Computed values

Calculations on P-site Au in Ag3PSe4 (space group Pmn21) (1 in every 4 substituted) with r²SCAN yield a substitutional energy of 2.03 eV.
With r²SCAN, we obtain for a neutral Ni monovacancy in GdNi2 (space group Fd-3m) (24-atom simulation cell) a DOS within ~0.4 eV of EF of 0.654 states/eV per atom, a spin polarization P close to the Fermi level of 22.20 %, a net μ_spin per cell of 57.04 Bohr magnetons and a max. atomic spin moment ms of 7.215 Bohr magnetons.
With PBEsol, we obtain for LiAgAl2Se4 (space group I-4) a bulk modulus B0 of 49 GPa.
With PET-MAD-S 1.6 (machine-learned potential), we obtain for HgAsP (space group P3m1) a wavenumber of the lowest-lying optical phonon at the Brillouin zone centre (negative if imaginary) of 16.98 cm^-1.
Calculations on a neutral Sc monovacancy in YScAgCu (space group P4mm) (32-atom simulation cell) with r²SCAN yield an average outward displacement of the defect's nearest neighbors of 0.089 Å and a largest host-atom relaxation distance of 2.521 Å.
Calculations on As substituting for Ta in 2H-TaSe2 (space group P63/mmc) (1 in 8) with SevenNet-l3i5 (machine-learned potential) (remark: doubtful: it includes the strain energy of another functional's geometry) yield a substitutional energy of 2.80 eV.
With CAM-B3LYP, we obtain for Ta-site Mo in Ca2LaTaO6 (space group R-3) (1 in every 7 substituted) (remark: doubtful) a theoretical widest band gap in the vicinity of the Fermi level of 5.266 eV.
With HSE06, we obtain for As-site Ge (next to 4 Al) in GaAl2As3 (space group P63mc) (1 in every 24 substituted) (remark: doubtful: a missing or small moment may come from starting with too little spin, or none) a net μ_spin per cell of 0.000 Bohr magnetons and a max. atomic spin moment ms of 0.000 Bohr magnetons.
With r²SCAN, we obtain for a free-standing 2D crystal of MnPdO4 (space group C2/m) (2-layer-thick film) (remark: not the ground state) an ionisation energy of 8.04 eV.
With HSE06+D3(BJ), we obtain for MoReS3Te (space group Pmn21) a DOS within ~0.4 eV of EF of 0.475 states/eV per atom.
Calculations on a neutral Mn-on-As antisite (site 2 of 2) in MnHfAs2O8 (space group I-4m2) (36-atom cell) with HSE06 (remark: not the ground state; doubtful) yield a theoretical widest band gap in the vicinity of the Fermi level of 1.494 eV.
Calculations on Ga substituting for B in YNi3AuB (space group P-31m) (1 in 6) with PBEsol yield a DOS within ~0.4 eV of EF of 0.476 states/eV per atom.